DFT results

| compound | space group | case | theory | density of states within about 0.4 eV of the Fermi energy [states/eV per atom] |
|---|---|---|---|---|
| Al10 Nb3 Ti3 | Cmmm | neutral vacant Ti site (next to 8 Al and 4 Ti), 32-atom supercell | DFT-HSE06 | 0.405 |